Crystal & Symmetry & System & Functional & Remark & Hole effective mass mh* harmonically averaged over directions [mₑ] \\
\hline
Cd2Zn3SSe4 & R3m & - & DFT (r2SCAN) & - & 0.372 \\
Sr2HfTiO6 & I4/m & applied [001]–[110] shear of +3% & DFT-PBEsol & doubtful & 1.865 \\
Ag2MnSiSe4 & I-4 & - & mBEEF & doubtful & 1.400 \\
urea phase IV (CH4N2O) & - & at 2 GPa & rVV10 & doubtful & 3.684 \\